First-principles data

Q: What does r2SCAN give for a Te–H defect pair (Te(P)–Hᵢ) in zinc blende gallium phosphide (charge 0, C3v symmetry, local vibrational mode: the 2nd highest of 2, a bend or wag of H across its bond to Ga, 2-fold degenerate) (remark: the cell may be too small)?
A: The harmonic wavenumber is 813 cm⁻¹, the vibrational wavenumber in the harmonic approximation using a cell with 64 sites and a single k point is 843 cm⁻¹ and the ω_harm (defect H → D) is 584 cm⁻¹.

Task: estimate the PBEsol result for the band of the O-H stretch of OH bonded to Ga (one mode per cell) at the reacting site before the step O-H* + O-Si(SiCl3)Cl2* → (O)2Si(SiCl3)Cl* + HCl (earlier: Si2Cl6 binds at O-H and loses Cl as HCl; SiCl3 = trichlorosilyl) on amorphous InGaZnO₄ slab bearing 6.9 OH per square nanometer of surface (1.2 nm² cell) (remark: such values missed their lab check in r2SCAN+rVV10; one small patch, and a learned potential made the glass).
Answer: harmonic wavenumber 3694 cm⁻¹

Task: estimate the r2SCAN+rVV10 result for the band of the antisymmetric Hf-O stretch of O bonded to three Hf (mixed with the skeletal bend at Hf bonded to Cl and four O; Hf-O stretch of O bonded to two Hf; the 2nd highest in wavenumber of 3 such; one mode per cell) at the reacting site after the step O-H* + (O)2HfCl2* → (O)3HfCl* + HCl (earlier: HfCl4 binds at O-H and loses Cl as HCl, then the grafted group loses Cl as HCl to another O-H; one surface proton had also moved) on hydroxylated (001) surface of monoclinic HfO₂ with 7.6 bridging OH groups per nm² (1.1 nm² cell) (remark: such values missed their lab check in r2SCAN+rVV10; the product may have lower forms; less sure, as it couples to atoms that were held).
Answer: harmonic wavenumber 677 cm⁻¹ and harmonic frequency ω of the deuterated analog (D for H) 677 cm⁻¹

Task: estimate the PBEsol result for the band of the O-H stretch of weakly hydrogen-bonded OH bonded to two Al (one mode per cell) at the reacting site after the step O-H* + SiPh(OMe)3 → O-SiPh(OMe)2* + MeOH on surface-hydroxylated α-Al₂O₃(0001) with bridge-bonded OH at an areal density of 15.3 nm⁻² (1.4 nm² cell) (remark: such values missed their lab check in r2SCAN+rVV10; the product may have lower forms).
Answer: harmonic wavenumber 3651 cm⁻¹

Task: estimate the PBEsol result for the band of the twist of NH2 bonded to Hf and Si (mixed with the wag of NH2 bonded to Hf and Si; one mode per cell) at the reacting site after the step N-H* + HfI4 → N-HfI3* + HI on β-Si3N4(0001) with 6.0 NH2 and 6.0 NH per nm² (1.5 nm² cell) (remark: such values missed their lab check in r2SCAN+rVV10; the product may have lower forms).
Answer: harmonic wavenumber 940 cm⁻¹

Q: What does PBEsol give for the band of the bend of OH bonded to Si (one mode per cell) at the reacting site before the step O-HfCl(OH)2* + H2O → O-Hf(OH)3* + HCl (earlier: HfCl4 binds at O-H and loses Cl as HCl, then H2O replaces the grafted group's Cl with OH, releasing HCl (twice)) on low-cristobalite SiO₂(101) (single-silanol coverage: 4.9 nm⁻²) (1.6 nm² cell) (remark: such values missed their lab check in r2SCAN+rVV10)?
A: The harmonic wavenumber is 1060 cm⁻¹.

Task: estimate the r2SCAN+rVV10 result for the band of the symmetric stretch of H bonded to Ru and Si (mixed with the antisymmetric stretch of H bonded to Ru and Si; 2 modes per cell) at the reacting site before the step SiH2Cl* → SiH2* + Cl* (earlier: SiH2Cl2 dissociates at its bond to Cl) on bare Ru(0001) (1.0 nm² cell) (remark: such values missed their lab check in r2SCAN+rVV10; two H had left the Si atom beforehand, which the equation doesn't show).
Answer: mean harmonic wavenumber weighted by IR intensity 1843 cm⁻¹ and harmonic frequency ω of the deuterated analog (D for H) 1308 cm⁻¹

Q: What does PBEsol give for the band of the skeletal bend at Mo bonded to Cl and three O (mixed with the skeletal bend at In bonded to six O; In-O stretch of O bonded to In and Mo; 2 modes per cell) at the reacting site after the step O-H* + MoO2Cl2 → O-MoO2Cl* + HCl on hydroxylated bixbyite In2O3(111), with 3.4 bridging OH per nm² (1.8 nm² cell) (remark: such values missed their lab check in r2SCAN+rVV10; noisy force constants; the product may have lower forms)?
A: The mean harmonic wavenumber weighted by IR intensity is 328 cm⁻¹.

Task: estimate the rev-vdW-DF2 result for the band of the Si-O stretch of OH bonded to Hf and Si (2 modes per cell) at the reacting site after the step O-H* + Hf(NMe2)4 → O-Hf(NMe2)3* + HNMe2 on 4H-SiC(0001):OH (1 OH per top Si) (1.0 nm² cell) (remark: an idealized termination; the product may have lower forms).
Answer: mean harmonic wavenumber weighted by IR intensity 759 cm⁻¹

Task: estimate the r2SCAN result for Na on Ga's site in wurtzite GaN (space group P63mc) (charge -1, Cs but nearly C3v symmetry, local vibrational mode: the highest of 8, mostly of atoms other than the defect's Na) (remark: a nearby empty level may soften the modes too much; may lie within the host's longitudinal optical band).
Answer: harmonic wavenumber 765 cm⁻¹

Task: estimate the RPBE at r2SCAN's lattice result for a N–Si defect pair (N(O)–Si(Y)) in bixbyite yttrium oxide (charge +4, C1 symmetry, local vibrational mode: the 2nd highest of 6) (remark: its lab check passed, but had no case like this).
Answer: harmonic wavenumber 928 cm⁻¹

Q: What does r2SCAN+rVV10 give for the band of the umbrella of CH3 bonded to Si (3 modes per cell) at the reacting site after the step SiMe3(NMe2) → SiMe3* + NMe2* on pristine Cu(111) slab (0.9 nm² cell) (remark: such values missed their lab check in r2SCAN+rVV10; the product may have lower forms)?
A: The mean harmonic wavenumber weighted by IR intensity is 1249 cm⁻¹ and the harmonic frequency ω of the deuterated analog (D for H) is 972 cm⁻¹.

Task: estimate the rev-vdW-DF2 result for the band of the bend of CH bonded to two C and Pt (the 4th highest in wavenumber of 4 such; one mode per cell) at the reacting site after the step Pt(MeCp)Me3 → C9H15Pt* + H* (Pt(MeCp)Me3 dissociates at a C-H bond of the ring's methyl) on pristine Ir(111) slab (1.0 nm² cell) (remark: such values missed their lab check in r2SCAN+rVV10; the product may have lower forms).
Answer: harmonic wavenumber 797 cm⁻¹

Q: What does PBEsol give for the band of the rock of CH3 bonded to N (mixed with the rock of CH3 bonded to C; the higher in wavenumber of 2 such; 3 modes per cell) at the reacting site after the step Si-H* + Hf(NEtMe)4 → Si-Hf(NEtMe)3* + HNEtMe on Si₀.₅Ge₀.₅(100)-(2×1) with the single dangling bond of every dimer atom passivated by H (1.2 nm² cell) (remark: one random arrangement of the alloy; the product may have lower forms)?
A: The mean harmonic wavenumber weighted by IR intensity is 1204 cm⁻¹.

Task: estimate the rev-vdW-DF2 result for the band of the bend of SiH bonded to three Si (6 modes per cell) at the reacting site before the step Si-H* + Hf(NEt2)4 → Si-Hf(NEt2)3* + HNEt2 on (2×1)-reconstructed Si(100) surface with each dimer atom capped by a single H (1.2 nm² cell).
Answer: mean harmonic wavenumber weighted by IR intensity 595 cm⁻¹

Task: estimate the rev-vdW-DF2 result for the band of the antisymmetric Ti-N stretch of N bonded to Mo and three Ti (mixed with the antisymmetric Ti-N stretch of NH bonded to three Ti; Mo-Cl stretch of Cl bonded to Mo; one mode per cell) at the reacting site after the step N-H* + MoO2Cl2 → N-MoO2Cl* + HCl on (111) surface of TiN with every site of the next N layer taken by NH (0.9 nm² cell) (remark: such values missed their lab check in r2SCAN+rVV10; an idealized termination; the product may have lower forms; less sure, as it couples to atoms that were held).
Answer: harmonic wavenumber 396 cm⁻¹